crystal & symmetry & functional & result \\
\hline
MoCo2Rh & Cmcm & DFT-r2SCAN & 4d-projected electron count per Mo site in the occupied bands 5.3; normalized first moment of the occupied Mo 4d projected density of states about EF -3.22 eV; 3d-projected electron count per Co site in the occupied bands 7.7; normalized first moment of the occupied Co 3d projected density of states about EF -2.36 eV; 4d-projected electron count per Rh site in the occupied bands 8.2; normalized first moment of the occupied Rh 4d projected density of states about EF -3.36 eV \\
VTaBaO₆ & No. 143 & DFT-r2SCAN & 5p-projected electron count per Ba site in the occupied bands 5.9; occupied Ba 5p band center relative to the valence band maximum -9.92 eV; 5d-projected electron count per Ta site in the occupied bands 2.4; occupied Ta 5d band center relative to the valence band maximum -3.22 eV; 3d-projected electron count per V site in the occupied bands 2.8; occupied V 3d band center relative to the valence band maximum -3.36 eV \\